Fe2Co in Fmmm, (010) surface, 6.0 Å thick film by DFT (PBEsol) -> net magnetic moment μ 2.32 μB per atom
MnFe5 in C2/m, (100) surface, 3.4 Å film by WC -> net magnetic moment μ 2.41 μB per atom